Compound; System; Theory; Remark; Result
amorphous InGaZnO4 of low density (5.53 g/cm³); "O atom (bonded to 3 Ga; 2.76 Å from the defect) at an O vacancy (charge 0; the missing O was bonded to 1 In and 2 Ga; nearest metals Ga at 1.6 Å, In at 1.7 Å, Ga at 2.5 Å, Zn at 3.0 Å and Ga at 3.5 Å)"; r²SCAN; "such values missed their lab check; a learned potential made the glass"; "C_Q (e²qQ/h) of ¹⁷O 5.02 MHz; η_Q 0.08"
amorphous hydrogenated silicon carbide (a-SiC:H) containing 42 at.% hydrogen (Si40C44H60 model); reaction Si-H + HF → Si-F + H2 of one molecule with one Si-H bond, one bond (r = 1.49 Å) selected for low E_TS, attacked Si with r(Si–H) = 1.49 Å and r(Si–C) = 1.86/1.90/1.92 Å, leaving H CN = 1 (Si); rev-vdW-DF2 on r2SCAN+rVV10 geometries; "the same calculation in r2SCAN+rVV10 missed its lab check on reaction energies; the glass is a bond-switching model"; E_products − E_reactants (free molecule and empty glass as reactants, byproduct removed to the gas phase) -1.34 eV